K2TaBiO6 [Fm-3m] / SevenNet-l3i5 (machine-learned potential) (remark: doubtful: the cell and its end members may not have kept one structure) / formation energy referenced to the Pm-3m phases of KTaO3 and KBiO3 2.089 meV/atom